DFT results

We ran r2SCAN+rVV10 on Ag3NbTe2Se2 (Cmm2) (at 300 K) and found that its single-grain lattice thermal conductivity κl (a axis, 100 nm grain) is 1.1 W/m-K, its intragranular κ_lat along the b axis (grain size 100 nm) is 1.2 W/m-K and its lattice thermal conductivity along the c axis within a single 100 nm grain is 1.2 W/m-K. When Ca5NbN5 (Cm) is calculated with r2SCAN, the elastic constant C44 is 38.2 GPa, the elastic constant C55 is 27.0 GPa, the elastic constant C66 is 52.0 GPa, the elastic constant C15 is 6.1 GPa, the elastic constant C25 is 4.1 GPa and the elastic constant C35 is 2.3 GPa. When orthorhombic MnSr₂As₂ (No. 72) is calculated with HSE06, the high-frequency dielectric constant ε∞ is 7.91, the refr. index is 2.81, the optical birefringence is 0.193, the optical reflectivity at photon energies below Eg is 0.226 and the high-frequency polarizability α∞ is 22.4 Å³ per formula unit. We ran r2SCAN on orthorhombic lithium ozonide (No. 44) and found that its formation energy from the elements is -0.66 eV/atom.